hexagonal CaZnOS in P6_3mc, uniaxially strained by -1.5% along [11-20] by DFT-r2SCAN (remark: without LO-TO splitting) => highest zone-center phonon frequency 623 cm⁻¹
rhombohedral Na2AgTlCl6 in R3 by HISS => mean electron effective mass 0.56 electron masses
cubic ScPdAs in F-43m by DFT-r2SCAN => formation energy -1.2 eV per atom
rhombohedral Ba2Pt2Zn in R-3m, constrained to the Ba2Rh2Zn lattice by DFT (LDA) => density of states within about 0.2 eV of the Fermi level 0.407 states/eV per atom
monoclinic CsKAg2ZrS4 in P2 by rSCAN (remark: doubtful: it includes the strain energy of another functional's geometry) => formation energy -1.2 eV per atom
orthorhombic SrAgIn in Imm2 by DFT-r2SCAN => volume 28 Å³ per atom
InAl3P2Sb2 in Cm by BEEF-vdW => formation energy -0.3 eV per atom
Ge2Nb2O7 in C2/m by MACE-MPA-0 (machine-learned potential) => lowest optical phonon at the zone centre (negative if imaginary) -129.8 cm⁻¹
Sc2InAlN4 in Cmmm, -1% biaxial strain in the (100) plane by DFT (LDA) => computed band gap 0.7 eV
V6Mo3ZnSn2 in Immm, on the lattice of V6Mo3Al2Zn by MACE-MPA-0 (machine-learned potential) => lowest optical phonon at the zone centre (negative if imaginary) 88.75 cm⁻¹
rhombohedral YWN3 in R3c by DFT-PBEsol => static dielectric constant 75
monoclinic Mg2Zn3CdSe2Te4 in C2 by DFT-r2SCAN => mean electron effective mass 0.14 electron masses
monoclinic CsRbNa2BrCl3 in Cm by DFT-HSE06 => computed smallest direct gap 5.353 eV
In3GaSe2S2 in R3m by rVV10 => lowest optical phonon at the zone centre (negative if imaginary) 20.60 cm⁻¹
cubic GaSb by DFT-HSE06 => computed band gap 0.8 eV [measured: band gap = 0.7 eV (ZnS type, 298 K)]
monoclinic PdTeSe in P2_1/c, uniaxially strained by -0.8% along [010] by v2-sregTM => density of states within about 0.4 eV of the Fermi level 0.507 states/eV per atom